Computed values

compound; space group; method; result
NbTi2ScC4; #74; r2SCAN+rVV10; average volume per atom 10.9 Å3/atom
Mn7P4; #187; r2SCAN; "a-axis lattice constant 6.963 angstrom; unit-cell edge length c 3.300 angstrom; mass density 6.092 g cm⁻³; average nearest-neighbor distance 2.351 angstrom; average distance between P and its 8 nearest neighbours 2.421 angstrom"